DFT results

Cs2SnCl2At2 in I4/mmm, Ga substituting for Sn, 1 in 5 | DFT-HSE06 | substitution energy 0.63 eV
Au6Pd3Mn2 in #12 | DFT-PBEsol | volume 15.9 Å³/atom
PtCa2Si in #160 | DFT-r2SCAN | lattice constant a 4.172 Å | lattice constant c 22.83 Å
Sn2ZrS6 in #162 | HSE06+D3 | volume 23.7 Å³/atom